Computed values

a-TiO2 with a surface OH coverage of 4.1 per nm², reaction O-H* + Hf(NMe2)4 → O-Hf(NMe2)3* + HNMe2 (Hf(NMe2)4 = tetrakis(dimethylamido)hafnium) at a full inhibitor layer of bis(dimethylamino)dimethylsilane (bound by SiMe2(NMe2)2 + H* → SiC4H12N* + C2H7N; 2.0 per nm²), less one molecule per cell,, 1.46 nm² slab cell, gas phase at 10 Pa by transition-state theory on HSE06-D3(BJ)//r2SCAN+rVV10 (remark: not checked against measurements; an unconfirmed saddle; one patch of a glass that a learned potential made; with estimated vibrations) -> Arrhenius activation energy of the reaction from the adsorbed state (250 °C) 0.80 eV, log10 of the rate constant of the reaction from the adsorbed state in s⁻¹ (250 °C) 5.4, log10 of the reverse rate constant in s⁻¹ (250 °C) 6.3, log10 of the reaction probability per collision (250 °C) -0.1
Cu2O(100) with 5.6 bridging OH per nm² (a model of copper's native oxide), reaction Ru(EtCp)2 → Ru(EtCp)* + EtCp* (Ru(EtCp)2 = bis(ethylcyclopentadienyl)ruthenium), 1.43 nm² cell, gas at 10 Pa by transition-state theory on r2SCAN+rVV10 (remark: this method missed its lab check on sticking probabilities; the saddle may be that of another motion; with estimated vibrations) -> log10 of the prefactor of the reaction from the adsorbed state in s⁻¹ (250 °C) 13.5, log10 of the rate constant of the reaction from the adsorbed state in s⁻¹ (250 °C) -16.7
InGaZnO4 (amorphous, quench rate = 270 K/ps), Zn atom (bonded to 4 O; 3.54 Å from the defect) at interstitial H (charge -1; as H on metal; nearest metals Zn at 1.6 Å, In at 1.8 Å, Ga at 2.5 Å, Zn at 3.0 Å and In at 3.2 Å) by r2SCAN meta-GGA (remark: not checked against measurements; a learned potential made the glass; usually not the lowest form at this charge; without the cell's charged background, about 0.2 eV higher per unit of positive charge; with the core hole its sign may differ) -> initial-state Zn 1s binding-energy shift (relative to its element's mean in the defect-free film) 0.02 eV, initial-state Zn 1s binding-energy shift (relative to the same atom without the defect) 0.02 eV
nickel monosilicide (NiSi) in Pnma, point defect V_Si by r2SCAN meta-GGA (remark: this method missed its lab check on diffusion in compounds) -> effective formation energy (stoichiometric crystal at 300 °C) 1.39 eV
amorphous oxide with a metal composition of In:Ga:Zn = 2:1:1, O atom (bonded to 2 In and 2 Zn; 3.03 Å from the defect) at an O vacancy (charge 0; the missing O was bonded to 2 In and 1 Ga; nearest metals Ga at 1.6 Å, In at 1.9 Å, In at 2.6 Å, Zn at 2.7 Å and Zn at 2.9 Å) by LAK on r2SCAN geometries (remark: such values missed their lab check; a learned potential made the glass) -> quadrupole coupling C_Q of ¹⁷O 1.81 MHz
diamond cubic Si in Fd-3m, C on Si's site next to Zn on Si's site, net spin 2 μB at charge 0 and 1 μB at charge -1 by HSE06 + one-dimensional multiphonon theory (remark: the spin is unsure; from an extrapolated curve; other routes probably dominate; such values missed their lab check badly, and real capture can be far faster) -> direct multiphonon capture cross-section at 300 K (electron capture at charge 0) 7.4e-22 cm², direct multiphonon capture cross-section at 150 K (electron capture at charge 0) 2.8e-24 cm², direct multiphonon capture cross-section at 450 K (electron capture at charge 0) 2.4e-20 cm², direct multiphonon capture coefficient at 300 K (electron capture at charge 0) 1.5e-14 cm³/s, activation energy of the capture cross-section near 300 K (electron capture at charge 0) 0.23 eV
gas-phase ion-pair formation e⁻ + TiCl3(NHMe) → TiCl3⁻ + NHMe⁺ (rearranged) + e⁻ by B2GP-PLYP-D3(BJ)//ωB97X-D3(BJ) (remark: not checked against measurements) -> thermochemical threshold energy at 0 K 7.42 eV
amorphous oxide with a metal composition of In:Ga:Zn = 4:2:3, O atom (neighbours Zn at 1.99 Å (which has 4 O), In at 2.07 Å (4 O), In at 2.10 Å (6 O), Zn at 2.47 Å (4 O); 2.62 Å from the defect) at interstitial H (charge -1; as H on metal; nearest metals Zn at 1.7 Å, In at 2.0 Å, Zn at 2.4 Å, Ga at 3.2 Å and In at 3.2 Å) by LAK on r2SCAN geometries (remark: such values missed their lab check; a learned potential made the glass; usually not the lowest form at this charge) -> quadrupole coupling C_Q of ¹⁷O 4.83 MHz, field-gradient asymmetry η 0.20
β-Si3N4 in P63/m, Fe on Si's site, charge -1, spin 5/2, about Cs symmetry, nucleus: Si with 4 N at 1.68 to 1.75 Å, 3.05 Å from the atom with the most spin, mean of 2 alike by HSE06 hybrid DFT (remark: the isotropic part lacks core polarization) -> isotropic ²⁹Si hyperfine coupling a -3.07 MHz, axial ²⁹Si hyperfine coupling b (A∥ = a + 2b) -0.58 MHz
isolated neutral Rb–Os atom pair, lowest state found, E(AB) − E(A) − E(B) by scalar-relativistic MP2 (remark: not checked against measurements; lacks spin-orbit coupling, which matters here; less sure, as one determinant describes the pair poorly) -> interaction energy (2 Å apart) 2.201 eV
formation of N(CH3)2* and NH2* from (CH3)2NNH2* on the Mo/N-terminated (001) facet of β-phase Mo2N by r2SCAN+rVV10//rev-vdW-DF2 (remark: not checked against measurements) -> reaction energy (each species adsorbed separately) -1.93 eV
gas-phase reaction In(OEt)3 + H2O → In(OH)(OEt)2 + EtOH by PBE0-D3(BJ) (remark: not checked against measurements) -> reaction enthalpy at 298 K 1.6 kJ/mol, reaction entropy at 298 K and 1 bar 26 J/(mol K)
the aqueous conversion of [Ru(C6H6NO6)(H2O)2] (octahedral, doublet, ligand bound by 1 amine N and 3 carboxyl O) to [Ru(C6H6NO6)(H2O)3] (octahedral, doublet, ligand bound by 1 amine N and 2 carboxyl O), balanced by liquid water; ligand, in any protonation state: nitrilotriacetate by ωB97M-V/SMD//B3LYP-D4 with no outer waters (remark: not checked against measurements) -> standard Gibbs energy change at 25 °C 34.0 kJ/mol
wurtzite gallium mononitride in P63mc, (Ge_Ga–V_Ga) defect complex, charge-state-specific ground-state geometry by HSE06 hybrid DFT (remark: not checked against measurements) -> change in formation energy at a hydrostatic volume change of -1.5% (charge 0) 21 meV, change in formation energy at a hydrostatic volume change of +1.5% (charge 0) -37 meV, change in formation energy at -2% biaxial strain in the (001) plane (charge 0) 50 meV, change in formation energy at +2% biaxial strain in the (001) plane (charge 0) -169 meV, change in formation energy at -1% strain under uniaxial stress along [100] in the most favourable orientation (charge 0) -10 meV, change in formation energy at +1% strain under uniaxial stress along [100] in the most favourable orientation (charge 0) -38 meV
otherwise bare GaAs(110), reaction PH2* → PH* + H* (decomposition of an adsorbed fragment; the group's H moves to a surface As atom that is three or more bonds from its site, and its P atom bonds to a surface Ga atom that is two bonds from its site) at two bonded surface atoms (Ga-PH2 and As-H), cell cross-section 1.35 nm² parallel to the surface by transition-state theory on ωB97M-V//r2SCAN+rVV10 (remark: r2SCAN+rVV10 missed its lab check on barriers) -> log10 of the rate constant of crossing the barrier in s⁻¹ (400 °C) -4.5, log10 of the rate constant of crossing the barrier in s⁻¹ (550 °C) -1.5, log10 of the rate constant of crossing the barrier in s⁻¹ (700 °C) 0.6
SiO2 layer on the (001) surface of silicon, O atom (bonded to 2 Si at 1.60 Å with an angle of 152°; 3.9 Å from the defect's centre; 2.6 Å into the amorphous SiO2 from the interface) at an O vacancy (charge 0; 3.9 Å into the amorphous SiO2 from the interface) in a stack by PBEsol ΔSCF on HSE06 geometries (remark: atoms' shifts narrowly missed their lab check; one small model of the interface) -> core-level O 1s binding-energy shift (relative to the same atom without the defect) -0.09 eV, initial-state part of the O 1s shift (relative to the same atom without the defect) -0.12 eV, final-state (screening) part of the O 1s shift (relative to the same atom without the defect) 0.03 eV
gaseous InMe(tBu), name: (tert-butyl)(methyl)indium by CCSD(T)//ωB97X-D3(BJ) (remark: not checked against measurements) -> vertical ionization energy 6.51 eV, adiabatic ionization energy 5.68 eV, vertical electron affinity 1.06 eV, adiabatic electron affinity 1.44 eV, anion vertical detachment energy 1.62 eV
hydroxylated α-Al2O3(0001) with 15.3 bridging OH/nm², reaction O-H* + Ta(NMe2)5 → O-Ta(NMe2)4* + HNMe2 (first ligand exchange), cell cross-section 1.37 nm² parallel to the surface by r2SCAN+rVV10 -> zero-point correction to the activation barrier (from the adsorbed state) -0.15 eV, zero-point correction to the transition-state energy (relative to the separated reactants) -0.15 eV, zero-point correction to the adsorption energy before reaction 0.00 eV
gas-phase reaction Zn(tBu)2 → ZnH(tBu) + Me2C=CH2 by ωB97M(2)//PBE0-D3(BJ) (remark: not checked against measurements) -> activation enthalpy at 298 K (one step) 190.5 kJ/mol
a-SiOCN containing 11 at.% H (Si40O40N18C10H14 cell), reaction Si-C + H2 → Si-H + H-C of one molecule with one Si-C bond, avg. over 3 typical bond sites by PBE0-D3(BJ) on r2SCAN+rVV10 geometries (remark: barely checked against measurements; the glass is a bond-switching model; probably about 0.2 eV too low, to judge by coupled cluster on molecules) -> transition-state energy (relative to the free gas and the empty glass) 2.99 eV, activation barrier (from the molecule's lowest state beside the bond) 2.55 eV
gas-phase reaction BMe2(dmae) → BMe2 + dmae, dmae: 2-dimethylaminoethoxo by a collision-limit estimate on CCSD(T)//PBE0-D3(BJ) (remark: not checked against measurements) -> log10 of an upper bound on the high-pressure rate constant in s⁻¹ (200 °C) -43.9, log10 of an upper bound on the high-pressure rate constant in s⁻¹ (300 °C) -32.4, log10 of an upper bound on the high-pressure rate constant in s⁻¹ (400 °C) -24.4
gold (Au) in Fm-3m, Re on Au's site at the intrinsic stacking fault on (111) by r2SCAN meta-GGA -> magnetic moment of Re (on the site nearest the fault plane) 2.24 μB, magnetic moment of Re (far from the fault) 2.06 μB
hexagonal lanthanum(III) oxide, point defect Ta_La by r2SCAN with HSE06 band edges (remark: a charge may not be stable; such peaks were too low in GaN) -> emission peak if radiative (hole capture at charge +1) 2.85 eV
H2O2 adsorbed on the clean RuAl(110) surface, molecular adsorption, coverage 1.00 nm⁻² by RPBE (remark: at best metastable, as a reacted form is lower in r2SCAN+rVV10) -> shortest bond from adsorbate O to surface Ru 2.31 Å